Calculated properties

EAM (force field) run on orthorhombic intermetallic Co5Ni3 (space group Cmmm) finished: V/N = 11.1 Å3/atom
HSE06 run on orthorhombic Co4Ge3Hf2Si (space group Amm2) finished: computed bandgap = 0.00 eV
GGA-PBEsol run on tetragonal intermetallic Rh4NiIn5 (space group P4/mmm) finished: C33 = 190.3 GPa, C44 = 85.97 GPa, Poisson's ratio (Hill) = 0.349, longitudinal wave speed cL in a polycrystal = 4.707 km/s, transverse elastic wave velocity in the polycrystal = 2.264 km/s, Debye temperature derived from elastic moduli = 300.9 K
HSE06 run on tetragonal Po2SSeZn4 (space group I-42m) finished: direction-averaged hole mass mh (harmonic mean) = 0.175 m0